Computed values

We ran PET-OMat-S (machine-learned potential) on Pb2HfTiO6 in I4/m, #87 (-1.5% equibiaxial strain in (001)) and found that its volume is 13.1 Å³/atom.